HfRuNiSi<sub>2</sub> in #119 by GAM -> compression modulus 223 GPa